DFT results

ωB97M-V/SMD//B3LYP-D4 gives the first intermediate in the aqueous cleavage of the Si-Si bond of SiHF2-SiH3 (a cluster model of silicon) by F⁻ with NH4⁺ (3 further explicit waters, etchant at 1 mol/L, its parts already together, associative path; at this point: adduct) a Si-Si Wiberg bond order (bond to the leaving group) of 0.85, an intrinsic atomic orbital charge on the central Si of 1.36 e, an intrinsic atomic orbital charge on the leaving Si of 0.24 e and a Si-O Wiberg bond order (new bond) of 0.29. rev-vdW-DF2 predicts that the reaction Zr(C2H5)CpCl2* → Zr(C2H4)CpCl2* + H* on Al-terminated D023-ZrAl3(110) (remark: this method missed its lab check; a bond is so stretched that an adsorbate may be little more than its pieces; the barrier may be too low, as DFT didn't follow the whole path; the barrier may be far too high, as the path may not begin at the reactant's lowest pose) has an activation barrier from the adsorbed reactant of 0.96 eV. r²SCAN on HSE06 geometries gives the Te_{O} defect in monoclinic Ga₂O₃ (charge +1, spin 1/2, on the O site with 3 Ga at a mean 1.91 Å, about Cs symmetry, nucleus: O with 3 Ga at 1.87 to 1.97 Å, 2.74 Å from the atom with the most spin, mean of 2 alike) (remark: this charge is never the stable one; in a test radical the isotropic part was over 25% off the all-electron value) an isotropic ¹⁷O hyperfine coupling a of -54.6 MHz and an axial ¹⁷O hyperfine coupling b (A∥ = a + 2b) of -16.5 MHz. ωB97M-V/SMD//B3LYP-D4 gives the fourth intermediate in the aqueous cleavage of the Si-O bond of SiF3-OAl(OH)3⁻ (a cluster model of a silicate of Al) by HF (3 further explicit waters, etchant at 1 mol/L, associative path; at this point: adduct) a Si-O Wiberg bond order (bond to the leaving group) of 0.39, an intrinsic atomic orbital charge on the central Si of 1.98 e and an intrinsic atomic orbital charge on the leaving O of -0.86 e. HSE06 ΔSCF predicts that an O atom (bonded to 1 H at 1.01 Å and 3 In at 2.18 to 2.28 Å; bonded to the added H; 3.8 Å into the amorphous In2O3 from the interface) at an In vacancy with added 3 H (charge 0; 3.4 Å into the amorphous In2O3 from the interface) in a stack of HfO₂ on In₂O₃ (both amorphous) (remark: atoms' shifts narrowly missed their lab check; one small model of the interface; includes a wider rearrangement of the stack) has a core-level O 1s binding-energy shift (relative to the same atom without the defect) of 1.77 eV. rev-vdW-DF2//r²SCAN+rVV10 gives the etch step (*N)SiF3 + H(g) → *N• + SiHF3(g) (H• breaking the last Si-N back bond, from the Si side; once the site has reacted with 2 HF) on β-Si₃N₄(0001) with F and NH coverages of 6.0 and 6.0 nm⁻² (in-plane cell area of 1.50 nm²) (remark: not checked against measurements) an adsorption energy before reaction (negative if bound) of -0.07 eV, a reaction energy (from the separated reactants to the separated products) of 0.43 eV, a reaction energy (from the separated reactants to the adsorbed products, before desorption) of 0.07 eV and a desorption energy of the gaseous product of 0.36 eV. r²SCAN+rVV10 predicts that the reaction O-Fe(C5H5)* + H2S → O-Fe(SH)* + CpH (co-reactant's ligand exchange; following O-H* + FeCp2 → O-Fe(C5H5)* + CpH; the grafted Fe is bonded to one O and one OH of the surface) on α-cristobalite SiO₂(101) surface with a single-silanol density of 4.9 nm⁻² (surface supercell of 1.63 nm²) has a length of the new Fe-S bond in the product of 2.23 Å. r²SCAN on HSE06 geometries predicts that Ga on Mg's site next to Sc on Mg's site in MgO (space group Fm-3m) (charge +1, spin 1/2, about C2v symmetry, nucleus: Sc with 6 O at 2.09 to 2.12 Å, part of the defect, 3.07 Å from the atom with the most spin) (remark: not checked against measurements; this charge is never the stable one) has a quadrupole coupling eQVzz/h of ⁴⁵Sc of -7.69 MHz. PBEsol on HSE06 geometries gives a La_{Al}-Zr_{Al} pair in alpha-Al₂O₃ (-1 charge state, S = 1, near-C1 symmetry) a net spin on all the Al atoms of 0.08 electrons, a net spin on all the La atoms of 0.33 electrons, a net spin on all the O atoms of 0.56 electrons and a net spin on all the Zr atoms of 1.03 electrons. r²SCAN on r²SCAN+rVV10 geometries gives a C atom (bonded to 2 F and 2 C; one of 4 alike) of intact adsorbed octafluorocyclobutane on clean AlN(101̄0) slab (areal coverage of 1.08 per square nanometer) (remark: less sure, as electrons probably drifted into a level that the hole pulls down) a Bader charge of C (with the core hole, counting its charge) of 0.41 e and an adsorbate's gain of Bader electrons with the core hole (which overstates the charge transfer) of 0.22. transition-state theory on r²SCAN+rVV10 with PBEsol's prefactor predicts that a single Rh adatom at a triangular-microfacet step edge (B step) on the (0001) face of Ru (remark: this method missed its lab check on barriers; the program warned about an electronic state; the slab's magnetism may be an artefact) has a rate per path of hopping on the terrace (25 °C) of 29000 s⁻¹. RPBE gives Y/TiN(111) (Ti-terminated, clean), single adatom (remark: the same calculation in r2SCAN+rVV10 missed its lab check on metal adatoms; the program warned about an electronic state; the slab's magnetism may be an artefact) an adsorption energy from the free atom (negative if bound) of -4.101 eV. r²SCAN predicts that a B_{Si}-C_{Si} pair in 3C-SiC (3C polytype, charge +1, Cs symmetry, local vibrational mode: the 4th highest of 6, mostly of atoms other than the defect's C and B, in a phonon gap) (remark: the structure may be metastable in r2SCAN) has a share of the mode's kinetic energy (on a C 1.50 Å from the defect's C) of 0.20, a share of the mode's kinetic energy (on a C 1.63 Å from the defect's C, the higher in share of 2 such) of 0.16, a share of the mode's kinetic energy (on a nearby C) of 0.13, a share of the mode's kinetic energy (on a C 1.63 Å from the defect's C, the lower in share of 2 such) of 0.10 and a share of the mode's kinetic energy (on a C 1.64 Å from the defect's B) of 0.03. HSE06 on r²SCAN+rVV10 geometries predicts that layered hexagonal (held flat) Zn0.67Mg0.33O with uncompensated vacancies on 4.17% of the O sites (fully relaxed Zn₃₂Mg₁₆O₄₆ supercell, one special quasi-random structure) (remark: this method missed its lab check) has a calculated band gap (counting any defect levels) of 2.46 eV. detailed balance with unit sticking on rev-vdW-DF2 predicts that Al(C₂H₅)I₂ on the Al/Cu-terminated η2-CuAl(001) surface, with a the longest and b the shortest cell axis (remark: this method missed its lab check on binding energies) has a log10 of the desorption rate constant in s⁻¹ (200 °C) of -6.1, a log10 of the desorption rate constant in s⁻¹ (300 °C) of -2.0 and a log10 of the desorption rate constant in s⁻¹ (400 °C) of 0.9. RPBE//rev-vdW-DF2 gives the reaction Ir(acac)(CO)2* + O* → Ir(CH3C(O)CHC(CH2)O)(CO)2* + OH* on Ir(100) (acac: acetylacetonate) (remark: this method puts whole depositions too far uphill) a reaction energy (each species adsorbed separately) of -0.69 eV. r²SCAN ΔSCF gives a Si_{In}-Hᵢ pair in CuAu-I ordered In₀.₅Ga₀.₅As (In and Ga in alternate (001) planes (the real alloy is mostly random), charge 0, atom: As with 1 Si at 2.39 Å, 2 Ga at 2.51 to 2.52 Å and 1 In at 2.65 Å, 2.4 Å from the defect) (remark: such values missed their lab check; one k-point can split like atoms by about 0.3 eV) a core-level As 3d binding-energy shift (relative to the perfect crystal) of 0.26 eV, an initial-state part of the As 3d shift (relative to the perfect crystal) of 0.26 eV and a final-state (screening) part of the As 3d shift (relative to the perfect crystal) of 0.00 eV. RPBE on r²SCAN geometries predicts that sodium impurity atoms dissolved in Al₃Ni₂ (space group P3̄m1, #164) (element-rich limits at μi = μi(pure element) or where a vacancy formation energy reaches zero, other compounds neglected) (remark: the same calculation in r2SCAN missed its lab check; this route is in doubt) has an equilibrium activation energy of diffusion by Ni vacancies, from its most stable site (Ni-rich) of 5.09 eV, an equilibrium activation energy of diffusion by Al vacancies, from its most stable site (Ni-rich) of 2.43 eV, an equilibrium activation energy of diffusion by Ni vacancies, from its most stable site (Al-rich) of 1.53 eV and an equilibrium activation energy of diffusion by Al vacancies, from its most stable site (Al-rich) of 3.83 eV. r²SCAN+rVV10//rev-vdW-DF2 gives RuO₄* → RuO₃* + O* on Al/Ru-terminated RuAl(110) (remark: this method puts whole depositions too far uphill; the slab's lower magnetic state isn't used) a reaction energy (each species adsorbed separately) of -0.18 eV. LDA predicts that rutile TiO₂ with 1 Ti replaced by In and 1 interstitial lithium in a supercell of 16 formula units (most stable of the configurations tested, unstressed P1 structure, axes as in ideal rutile with a ≤ b) (remark: the same calculation in PBEsol on the r2SCAN+rVV10 structure missed its lab check; the rutile cell can't hold a distortion that may lower it) has an optical permittivity along a of 6.86, an optical permittivity along b of 6.91 and an optical permittivity along c of 8.15. harmonic transition-state theory on rev-vdW-DF2 predicts that the reaction Rh(acac)(cod)* → Rh(cyclo[CH2CH2CHCHCH2CHCHCH])(acac)* + H* on Rh(211) precovered with 7.9 O per nm² (1.78 nm² cell, acac: acetylacetonate, cod: 1,5-cyclooctadiene) (remark: this method missed its lab check on clean surfaces' barriers; the surface itself rearranges; the barrier may be too high, as the path starts above the reactants' lowest state; may be too fast, as any rise to the separated fragments isn't counted) has a log10 of the forward rate constant in s⁻¹ (200 °C) of 1.8, a log10 of the forward rate constant in s⁻¹ (300 °C) of 3.7 and a log10 of the forward rate constant in s⁻¹ (400 °C) of 5.1. collision theory for hard spheres 5 Å across predicts that the gas-phase abstraction pathway from B(CH₃)₃ + F to B(CH₂)(CH₃)₂ + HF (remark: not checked against measurements; no saddle was found, and the real rate may be far lower; one step's saddle wasn't found in DFT) has a log10 of an upper bound on the rate constant in cm³ molecule⁻¹ s⁻¹ (100 °C, high-pressure limit) of -9.2, a log10 of an upper bound on the rate constant in cm³ molecule⁻¹ s⁻¹ (200 °C, high-pressure limit) of -9.2, a log10 of an upper bound on the rate constant in cm³ molecule⁻¹ s⁻¹ (300 °C, high-pressure limit) of -9.1 and a log10 of an upper bound on the rate constant in cm³ molecule⁻¹ s⁻¹ (400 °C, high-pressure limit) of -9.1. rev-vdW-DF2 predicts that Zn(C₂H₅)* + WOF₄* → Zn(C₂H₅)F* + WOF₃* on W(110) (remark: this method puts whole depositions too far uphill; an adsorbate has partly split) has a reaction energy (each species adsorbed separately) of -0.59 eV. optB86b-vdW on r²SCAN geometries gives the Cr_{Nb} defect in Nb (space group Im3̄m, #229) (remark: not checked against measurements) a solution energy (against bulk Cr) of 0.58 eV. ωB97M-V/SMD//B3LYP-D4 with no outer waters gives the aqueous conversion of [Au(C2HO4)(H2O)3]²⁺ (square planar, singlet, ligand bound by 1 carboxyl O, protonated at carboxyl O) to [Au(C2H2O4)(OH)(H2O)2]²⁺ (square planar, singlet, ligand bound by 1 carboxyl O, protonated at carboxyl O ×2) (balanced by liquid water; ligand, in any protonation state: oxalate) (remark: not checked against measurements) a standard Gibbs energy change at 25 °C of -0.7 kJ/mol. r²SCAN gives the Gd_{Pb} defect in TiZrPb₂O₆ (space group R3m, #160) (at the 3a Wyckoff position with 9 O nearest neighbours, average distance 2.77 Å) a Bader charge of the Gd atom (defect charge +1) of 2.24 e. r²SCAN predicts that MgZnO2 (Pmc21) with H on 3.12% of the O sites (1.3×10²¹ cm⁻³) (ordered alloy, periodic array of neutral dopants, site beside 2 Mg and 2 Zn, at the undoped r2SCAN lattice, a competing form, moved to the site beside 2 Mg and 2 Zn, site symmetry m) (remark: not checked against measurements) has an energy relative to the preferred form with site symmetry m of 0.05 eV, a mean nearest-neighbor distance of H of 2.061 Å, a shortest nearest-neighbor distance of H of 1.899 Å, a longest nearest-neighbor distance of H of 2.150 Å and a displacement of H from the lattice site of 0.14 Å. PBEsol on rescaled r²SCAN geometries predicts that the Ag_Cu–P_Cu defect pair in Cu (space group Fm3̄m, #225) (separated by 2.68 Å, their lattice sites by 2.53 Å, 4 host atoms adjacent to both, 108-site supercell) (remark: the same calculation in r2SCAN missed its lab check on indium's pairs in Cu and Ag) has a binding energy (positive if they attract) of -0.077 eV. r²SCAN+rVV10 predicts that the etch reaction LaCl3(s) + 3 CH3SH(g) → La(SCH3)3(g) + 3 HCl(g) of bulk LaCl3 (space group P63/m) has an overall reaction energy per atom removed of 6.03 eV. r²SCAN gives Mn in place of Si at the Σ = 5 (210) symmetric tilt grain boundary (tilt axis [001]) in fluorite NiSi₂ (most stable site, solute coverage of 1 atom per 1.30 nm²) a shortest Mn-Ni distance from the solute of 2.48 Å, a shortest Mn-Si distance from the solute of 2.48 Å, a Bader charge of the Mn solute of 0.73 e, a Hirshfeld magnetic moment of the Mn solute of 3.67 μB and a Voronoi volume of the Mn solute of 14.7 Å³. r²SCAN predicts that Ba on C's site in C (space group Fd-3m) (charge +2, 2 unpaired electrons) has a distance from Ba to C (the 4 nearest C) of 2.11 Å and a stretching force constant between Ba and C (the 4 nearest C) of 17.0 eV/Å². r²SCAN predicts that an O atom (neighbours Ga at 1.83 Å (which has 4 O), Ga at 1.87 Å (4 O), Zn at 1.97 Å (4 O); 2.84 Å from the defect) at an O vacancy holding one H (charge +1; as H on metal; the missing O was bonded to 3 Ga; nearest metals Ga at 1.8 Å, Ga at 1.9 Å, Ga at 2.9 Å, Ga at 3.5 Å and Zn at 3.5 Å) in amorphous Ga-Zn oxide (Ga:Zn = 2:1) (remark: such values missed their lab check; a learned potential made the glass; the sign means little, as η is near 1) has a quadrupole coupling C_Q of ¹⁷O of 5.68 MHz and a field-gradient asymmetry η of 0.94.